According to SevenNet-0 (machine-learned potential), a nanosheet of Ca2FeO3Cl (ε_biax = -1% in plane) has a total energy per atom referenced to zero strain of 1.821 meV atom⁻¹ and a mean in-plane stress (σxx + σyy)/2 (negative in compression) of -2.772 N/m.